Calculated properties

Task: estimate the DFT-r2SCAN result for Ac2HfN2S2 (space group I4/mmm).
Answer: heat of formation -2.23 eV per atom

Q: What does mTASK give for Li₃NpS₄ (space group Fmmm)?
A: The net spin moment is 0.25 μB per atom.